HgGeSb₂(110) [I4̄2d], 11.2 Å thick
functional: PBEsol
remark: doubtful: the gap is so narrow that the bands may be crossed or inverted
calculated band gap: 0.10 eV